First-principles data

Task: estimate the r2SCAN-D4/SMD//B3LYP-D4 result for Si–Ge bond cleavage in SiH(SiH3)2-GeH3 (a cluster model of SiGe) by OH⁻ in aqueous solution (with 3 extra explicit water molecules and 1 M etchant, via an associative route) (remark: this method missed its lab check; the change with temperature is unreliable; ωB97M-V's barriers for Ge and SiGe are far above those from measured etch rates).
Answer: lg(k/s⁻¹) per bond from Eyring theory at 80 °C and c(etchant) = 1 mol/L 2.6